DFT results

Calculations on coesite (SiO<sub>2</sub>) (+2.4% (100) biaxial strain, out-of-plane dimension fixed) with GGA-PBEsol yield a lowest optical phonon at the zone centre (negative if imaginary) of 76.51 cm⁻¹, a mean electronic relative permittivity of 2.641 and a long-wavelength refractive index (mean over directions) of 1.625. In experiments on unstrained SiO2 (amorphous), the electronic permittivity is 2.13. In experiments on unstrained SiO2 (coesite, C2/c), the refractive index is 1.59 (at 589 nm, single listed index).